{"compound": "low-density a-InGaZnO4 model with ρ = 5.53 g·cm⁻³", "system": "In atom (bonded to 6 O; to 5 O without the defect; 2.75 Å from the defect) at interstitial H (charge -1; as a hydroxyl; nearest metals Zn at 2.4 Å, Ga at 2.4 Å, Ga at 2.5 Å, Ga at 2.6 Å and In at 2.7 Å)", "method": "r²SCAN", "remark": "not checked against measurements; a learned potential made the glass; metals trap two of the electrons, and in HSE06 such forms are almost never as stable as charge +1; includes a lasting rearrangement of the glass; without the cell's charged background, about 0.2 eV higher per unit of positive charge; with the core hole its sign may differ", "initial-state chemical shift of the In 1s binding energy from its mean in the defect-free film [eV]": -0.18, "initial-state ΔBE(In 1s) vs. the same atom without the defect [eV]": -0.13}